First-principles data

With DFT-r2SCAN, we obtain for In migration along the fcc Cu Σ11 (113)[1-10] symmetric tilt GB (remark: this method missed its lab check) an energy of the substitutional In above the most stable state of In there of 0.00 eV and an energy of the pair of substitutional In and a vacancy on Cu sites above the most stable state of In there of 0.49 eV.

Calculations on interfacial diffusion of In at the Cu(111)/β-Si<sub>3</sub>N<sub>4</sub>(0001) coincidence interface (9:1 coincidence cell, rotation angle 0°, Si<sub>3</sub>N<sub>4</sub> strained by -0.3% and -0.3%) with RPBE (remark: the same calculation in r2SCAN missed its lab check; an idealized interface) yield an energy of the substitutional In above the most stable state of In there of 0.00 eV, an energy of the pair of substitutional In and a vacancy on Cu sites above the most stable state of In there of 0.17 eV and an energy of the In interstitial or interstitialcy above the most stable state of In there of 0.35 eV.